Simulation summary

| formula | symmetry | system | functional | calculated minimum direct band gap [eV] | lab value |
|---|---|---|---|---|---|
| Cs$_{3}$NaMoWO$_{8}$ | P3m1 | +1% biaxial strain parallel to (0001) | HSE06 | 6.250 | - |
| GeBi$_{4}$Te$_{7}$ | P$\bar{3}$m1 | [1$\bar{1}$00]–[0001] shear strain: +3% | HSE06 | 0.935 | unstrained GeBi4Te7 (P-3m1): band gap 0.22 eV (0 K) |